Computed values

Calculations on a H interstitial defect in HfZrO$_4$ (Pc, #7) (polar orthorhombic phase, Hf and Zr in alternate (001) planes, charge +1) with DFT-r2SCAN (remark: such values missed their lab check, which had only other elements; the frozen core may make Hf's shifts 10 to 20% too large) yield a Hf 4f initial-state CLS (binding-energy scale, perfect-crystal reference) of one atom at a distance of 2.5 Å from the defect centre of 0.23 eV, a Hf 4f initial-state CLS (binding-energy scale, perfect-crystal reference) of one atom at a distance of 2.7 Å from the defect centre of 0.20 eV and an initial-state E$_B$(defective) − E$_B$(pristine) for Hf 4f, averaged over 2 atoms 2.8 Å from the defect center of 0.14 eV.
Calculations on interstitial N next to interstitial N in monoclinic HfO2 (P21/c) (charge +2, on the O site with 3 Hf at 2.04 to 2.14 Å) with DFT-r2SCAN (remark: such values missed their lab check, which had only other elements; the frozen core may make Hf's shifts 10 to 20% too large) yield an initial-state E$_B$(defective) − E$_B$(pristine) for Hf 4f, averaged over 2 atoms 2.6 Å from the defect center of 0.36 eV, a Hf 4f initial-state CLS (binding-energy scale, perfect-crystal reference) of one atom at a distance of 2.7 Å from the defect centre of 0.68 eV and a Hf 4f initial-state CLS (binding-energy scale, perfect-crystal reference) of one atom at a distance of 3.2 Å from the defect centre of 0.68 eV.